| Compound | System | Theory | Remark | Infrared intensity (per cell, field normal to the surface) [km/mol] |
|---|---|---|---|---|
| α-cristobalite SiO2(101) with 4.9 single silanols per nm² | band of the Hf-Cl stretch of Cl bonded to Hf (2 modes per cell) at the reacting site after the step O-HfCl3* + MeNH2 → O-HfCl2(NHMe)* + HCl (earlier: HfCl4 binds at O-H and loses Cl as HCl), 1.6 nm² cell | PBEsol | not checked against measurements; another conformer than in r2SCAN+rVV10; the product may have lower forms; less sure, as it couples to atoms that were held | 30 |